Within r2SCAN+rVV10, Fr2NaScAt6 (space group Fm-3m, no. 225) is found to have an electrons per atom (filled shells, Sc 3d) of 1.6, a band centre from the valence band top (filled shells, Sc 3d) of -1.92 eV, an electrons per atom (filled shells, At 6p) of 5.5 and a band centre from the valence band top (filled shells, At 6p) of -1.42 eV.